Calculated properties

| Formula | Space group | System | Functional | Result |
|---|---|---|---|---|
| CdBH5 | No. 15 | -0.5% biaxial strain parallel to (001) | GLLB-SC | electron effective mass 0.65 electron masses |
| Cd3Zn4S5Se2 | R3m | on the lattice of Mg3Zn4S5Se2 | HSE06 | calculated smallest direct gap 1.820 eV |